First-principles data

| crystal | symmetry | case | functional | remark | result |
|---|---|---|---|---|---|
| monoclinic TaGaO4(100) | C2/m, monoclinic | film thickness 12.0 Å | mTASK | - | valence band maximum below the vacuum level 4.35 eV |
| Heusler InAu2Hf | - | point defect Mg_{In}, 1/8 substitution | r2SCAN+SOC | doubtful: it includes the strain energy of another functional's geometry | ΔE_sub -1.08 eV |
| Sn2Ge3S2Se3 | Cm | neutral Se vacancy (site 2 of 3), 30-atom cell, from the pure elements | DFT-LDA | doubtful: it includes the strain energy of another functional's geometry | defect formation enthalpy ΔHf 2.47 eV |
| orthorhombic Sc3GeS2(001) | Immm, orthorhombic | film thickness 5.6 Å | r2SCAN meta-GGA | - | DOS within ~0.2 eV of EF 0.540 states/eV per atom |